[r2SCAN+rVV10] HgBaS2 (space group No. 26): net magnetic moment μ = 0.0 μB/atom
[r²SCAN] L21 AlHfNi2: mass density = 9.72 g/cm^3, energy above the convex hull of competing phases = 17 meV atom⁻¹, cohesive energy of the solid = 5.45 eV per atom, electronic DOS g(EF) = 0.67 per eV per atom